DFT results

PET-OMAD-S (machine-learned potential) gives a sheet of InI (+1.6% biaxial strain in its plane) an E_strain of 2.649 meV atom⁻¹ and a mean normal membrane stress (tension positive) of 0.449 N/m.
DFT-PBEsol gives In3GaP4 in Amm2 (+1.5% biaxial strain in the (001) plane) a longest Ga bond length in the first coordination shell of 2.450 Å and a perpendicular strain ε⊥ along the (001) normal of -1.610 %.